PdAu (110) surface (No. 129), 8.1 Å film
functional: RPBE
remark: doubtful: it includes the strain energy of another functional's geometry
surface formation energy: 0.98 J/m^2